DFT results

HfNbCr4 intermetallic (No. 216) by MACE-MPA-0 (machine-learned potential) => bulk elastic modulus 202 GPa
ordered Cd0.8Zn0.2Se0.4Te0.6 (No. 44) by Stillinger-Weber (force field) => bulk elastic modulus 48 GPa